First-principles data

With r2SCAN+D3, we obtain for InNbO₄ (space group No. 13) a heat of formation of -2.5 eV atom⁻¹.
Calculations on zinc-blende AlP (space group F-43m) with SCAN (remark: without LO-TO splitting) yield a highest phonon wavenumber at q = 0 (without LO–TO splitting) of 443 cm⁻¹. When it is measured, the zone-centre TO phonon is 54.5 meV (zincblende).